NaAl11O17 (P63/mmc) was studied in optB86b-vdW, where its elastic stiffness constant C33 equals 257 GPa, its elastic stiffness constant C44 equals 37.5 GPa and its elastic stiffness constant C66 equals 99.1 GPa. Experiment gives NaAl11O17 (P63/mmc) a C33 of 230 GPa (beta alumina, single crystal, optical interferometry), a C44 of 50 GPa (beta alumina, single crystal, inelastic neutron scattering) and a C66 of 108 GPa (beta alumina, single crystal, optical interferometry). crocoite (lead chromate) was studied in optB86b-vdW, where its elastic stiffness constant C33 equals 78.5 GPa, its elastic stiffness constant C44 equals 25.5 GPa and its elastic stiffness constant C66 equals 17.2 GPa.